1. an N dangling bond (backed by two Ga and one Al) near the interface of SiO2 on the polar faces of Al0.25Ga0.75N, 1.1 Å into the Al0.25Ga0.75N from interface 2, the N face, (000-1), of Al0.25Ga0.75N against SiO2: TASK (remark: one site in one model; shallow levels aren't counted) stable charge state at the VBM of Al₀.₂₅Ga₀.₇₅N 0.00 e, favored charge state under n-type-limit conditions, E_F = E_C of Al₀.₂₅Ga₀.₇₅N -1 e
2. Ga dangling bond (backed by three N) with Si in place of the Ga near the interface of Al2O3 on Al0.25Ga0.75N(0001), 0.8 Å inside Al₀.₂₅Ga₀.₇₅N from interface 1, Al₂O₃/Al₀.₂₅Ga₀.₇₅N on the (0001) Ga face: HISS (remark: one site in one model; shallow levels aren't counted; the defect moves or rebonds away from this site; its depth differs with its charge) stable charge state at the VBM of Al₀.₂₅Ga₀.₇₅N 2 e, favored charge state under n-type-limit conditions, E_F = E_C of Al₀.₂₅Ga₀.₇₅N 0.00 e